Within r²SCAN+rVV10//rev-vdW-DF2, the reaction Ti(N(CH3)2)3(Cp)* → Ti(N(CH3)2)3* + (Cp)* on Si/Ti-terminated C54-TiSi2(131) (axes a < b < c) (remark: the same calculation in rev-vdW-DF2 missed its lab check) is found to have an energy of the transition state relative to the gas-phase reactant of -1.95 eV.
Within PBEsol on HSE06 geometries, a Ga dangling bond (backed by two As and one O) (charge 0; spin moment 1 μB; 0.5 Å into the GaAs from the interface; nearest its centre are Ga at 0.0 Å, O at 1.9 Å and As at 2.5 Å) in a stack of Al2O3 on gallium-terminated (001) GaAs (remark: atoms' shifts narrowly missed their lab check; one small model of the interface) is found to have an initial-state Ga 2p binding-energy shift caused by the defect (one atom 3.5 Å from the defect's centre) of 0.00 eV, an initial-state O 1s binding-energy shift caused by the defect (one atom 3.7 Å from the defect's centre) of 0.01 eV, an initial-state Ga 2p binding-energy shift caused by the defect (one atom 3.8 Å from the defect's centre) of 0.00 eV, an initial-state O 1s binding-energy shift caused by the defect (mean over 2 atoms 3.8 Å from the defect's centre) of 0.03 eV, an initial-state Ga 2p binding-energy shift caused by the defect (one atom 3.9 Å from the defect's centre) of 0.01 eV and an initial-state Al 2p binding-energy shift caused by the defect (mean over 2 atoms 4.0 Å from the defect's centre) of 0.01 eV.
Within HSE06, Zr_Al–Hf_Al in aluminium nitride (AlN) (charge 0, spin 1, about Cs symmetry, nucleus: Al with 4 N at 1.86 to 1.90 Å, 3.2 Å from the atom with the most spin, mean of 2 alike) (remark: the ground state is unsure; the isotropic part lacks core polarization) is found to have a principal ²⁷Al hyperfine value (smallest in size) of 2.20 MHz, a principal ²⁷Al hyperfine value (middle in size) of 2.76 MHz and a principal ²⁷Al hyperfine value (largest in size) of 3.72 MHz.
layered hexagonal (held flat) Al0.75Sc0.25N with C on 2.08% of the anion sites and O on 2.08% of the anion sites (fully relaxed, single Al36Sc12CN46O SQS) was studied in r²SCAN+rVV10 (remark: not checked against measurements), where its lattice constant a equals 3.389 Å and its lattice constant c equals 4.275 Å.
A Zn atom (bonded to 4 O; 3.64 Å from the defect) at an O vacancy (charge +2; the missing O was bonded to 2 In, 1 Ga and 1 Zn; nearest metals In at 2.0 Å, Ga at 2.1 Å, In at 2.6 Å, Zn at 2.8 Å and Zn at 3.2 Å) in amorphous phase of In-Ga-Zn-O with 3:1:2 cation stoichiometry was studied in r2SCAN (remark: such values missed their lab check; a learned potential made the glass; includes a lasting rearrangement of the glass; the sign means little, as η is near 1), where its quadrupole coupling C_Q of ⁶⁷Zn equals 26.9 MHz and its field-gradient asymmetry η equals 0.99.
An ordered monolayer of the alcohol C18H38O (R-OH → RO* + H*, R = octadecyl, H* on a surface anion) on bare rutile TiO2(110) was studied in optB88-vdW on rev-vdW-DF2 geometries (remark: not checked against measurements; sensitive to the slab's thickness; a small difference, which magnifies errors; at one density or more, not every molecule is bonded to the surface; at one density or more, protons moved, so the layer isn't quite the equation's product), where its reaction energy per added molecule (on going from 3.49 to 5.23 per nm², negative if favourable) equals -2.2 eV.
Sn_Si–S_O in alpha-quartz silicon dioxide (P3221) (charge +3, spin 1/2, about C1 symmetry, nucleus: O with 2 Si at 1.62 Å, 2.86 Å from the atom with the most spin) was studied in r²SCAN on HSE06 geometries (remark: in a test radical the isotropic part was over 25% off the all-electron value), where its isotropic ¹⁷O hyperfine coupling a equals -17.6 MHz and its axial ¹⁷O hyperfine coupling b (A∥ = a + 2b) equals -3.96 MHz.
a missing Si atom near the SiO2/4H-SiC(1-100) interface (interface 1, site 1.0 Å inside 4H-SiC, with 3 C and 1 O nearest neighbours bonded) was studied in HSE06 (remark: one site in one model; its rebonding leaves an atom further out short of a bond), where its net spin moment (charge state -3) equals 1 μB, its shortest distance across the vacancy, C-C (charge state -3) equals 3.27 Å and its largest Hirshfeld spin of one atom, on C (charge state -3) equals 0.33 μB.
Within r²SCAN ΔSCF on r²SCAN+rVV10 geometries, a C atom (bonded to 2 H, C and Si) of intact adsorbed (3-aminopropyl)triethoxysilane on Ru(0001), with a full layer of H in fcc hollows (coverage 0.63 per nm²) (remark: its lab check passed, but had no case like this; at best metastable, as a reacted form is lower; the hole is probably overscreened in this small cell) is found to have a core-level C 1s binding energy (from the Fermi level, calibrated to one measured line) of 284.55 eV.
Within rev-vdW-DF2, an ordered monolayer of the phosphonic acid C11H23O3P (R-PO(OH)2 → RPO3H* + ½ H2, R = undec-10-enyl) on unmodified gold (111) (areal density 4.58 nm⁻², 1-molecule supercell) (remark: this kind of calculation missed its lab check; without the herringbone reconstruction) is found to have a monolayer thickness (from the uncoated surface's top atom to the molecules', not counting H) of 14.5 Å.
Migration of the carbon interstitial in tantalum disilicide (TaSi2) (P6222) (highest saddle point along the three-dimensional migration path, C adjacent to 2 Si and 2 Ta) was studied in r2SCAN, where its vibrational energy ħω of C in the fixed host (lower of two modes across the path) equals 74 meV and its vibrational energy ħω of C in the fixed host (higher of two modes across the path) equals 98 meV.
Si on Ge's site next to interstitial Li in diamond-cubic Ge (Fd-3m) (at the measured lattice, charge +1, C2v symmetry, atom: the defect's Si, with 4 Ge and 1 Li as neighbours) was studied in r2SCAN, where its single-atom (Einstein) wavenumber (stiffest axis, with all other atoms held) equals 352 cm-1, its single-atom (Einstein) wavenumber (middle axis, with all other atoms held) equals 345 cm-1 and its single-atom (Einstein) wavenumber (softest axis, with all other atoms held) equals 324 cm-1.